compound; space group; system; method; electron affinity [eV]
La3Os2O10; C2/m, No. 12; (1 1 1) surface plane, terminated by half a layer of O over O, O, La, OsO, O and O, from the bulk band edges; HSE06 hybrid DFT; 4.57
AlPO4·2H2O; P21/c, No. 14; (0 1 0) surface plane, terminated by H over O and OH, from the bulk band edges; HSE06 hybrid DFT; 1.09
ordered MgTe0.25Se0.75; R3m, No. 160; (11-20) surface plane, terminated by Mg4TeSe3 over Mg4TeSe3, from the bulk band edges; HSE06 hybrid DFT; 3.39
Ta2MoO6; C2/m, No. 12; (3 1 0) surface plane, terminated by Mo over O (out of TaO), O, O, Ta (out of TaO) and O, from the bulk band edges; r2SCAN meta-GGA; 4.36
ordered MgTe0.2Se0.8; I-4m2, No. 119; (0 0 1) surface plane, terminated by half a layer of Mg over Se, Mg, Se, Mg, Se, Mg and Se, from the bulk band edges; HSE06 hybrid DFT; 2.97
Gd4Zr3O12; P1, No. 1; (2 1 -3) surface plane, terminated by 3 O over Gd4Zr3O9, from the bulk band edges; r2SCAN meta-GGA; 1.20
GdB3O6; C2/c, No. 15; (0 1 0) surface plane, terminated by 2 B over 2 O, from the bulk band edges; HSE06 hybrid DFT; 1.12
Ba2Sb3; P21/c; (010) surface, ending in Sb over Sb (out of BaSb), Ba (out of BaSb) and Sb, from the bulk band edges; HSE06 hybrid DFT; 3.02
CdSb2; Pna21, No. 33; (1 0 0) surface plane, terminated by CdSb over 2 Sb, from the bulk band edges; HSE06 hybrid DFT; 3.49
SrHfV2O8; C2/m, No. 12; (1 1 -2) surface plane, terminated by O over O, from the bulk band edges; HSE06 hybrid DFT; 4.08
CuMg2InSe4; Cm, No. 8; (1 1 0) surface plane, terminated by Se over Mg, Se and In, from the bulk band edges; r²SCAN+rVV10; 4.24
Cs(C2HO4)(C2H2O4)·2H2O; P-1; (100) surface, ending in H (out of CsH2) over HO, from the bulk band edges; HSE06 hybrid DFT; 2.31
ZnFeIrO6; P-31c, No. 163; (10-10) surface plane, terminated by FeO2 (out of FeIrO4) over IrO2 (out of FeIrO4) and Zn2O4, from the bulk band edges; r2SCAN meta-GGA; 5.99
Tl6TeO6; R-3, No. 148; (11-20) surface plane, terminated by Tl over O, from the bulk band edges; r2SCAN meta-GGA; 2.68
ZnP2N4; R-3, No. 148; (10-11) surface plane, terminated by ZnN3 over PN, from the bulk band edges; HSE06 hybrid DFT; 1.77
Mg3WO6; R-3; (11-20) surface, ending in O over Mg, from the bulk band edges; r2SCAN meta-GGA; 3.45
GeSb4Te6S; P-3m1, No. 164; (0001) surface plane, terminated by Te over Sb and Te, from the bulk band edges; r²SCAN+rVV10; 4.27
Ag2Ga2Te3S; C2, No. 5; (1 1 -1) surface plane, terminated by S over Ga, from the bulk band edges; r²SCAN+rVV10; 4.45
InF2; C2/c, No. 15; (1 0 0) surface plane, terminated by half a layer of In over F, from the bulk band edges; r2SCAN meta-GGA; 3.64
BaAgScSe2S; Cmcm, No. 63; (1 3 0) surface plane, terminated by Ag over BaS, from the bulk band edges; r2SCAN meta-GGA; 3.01
BaCa2MgSi2O8; P-3, No. 147; (10-10) surface plane, terminated by half a layer of BaMg over O, from the bulk band edges; HSE06 hybrid DFT; -1.28
ordered Hg0.75Cd0.25S; I-42m, No. 121; (1 0 1) surface plane, terminated by half a layer of Hg over S, Hg, S and Cd, from the bulk band edges; HSE06 hybrid DFT; 5.79
CsI4; P21/c, No. 14; (0 0 1) surface plane, terminated by CsI over I, from the bulk band edges; HSE06 hybrid DFT; 3.37
Ba4Hf3TiO12; Amm2, No. 38; (1 0 0) surface plane, terminated by HfO2 over BaO, HfO2, BaO and HfO2, from the bulk band edges; HSE06 hybrid DFT; 1.95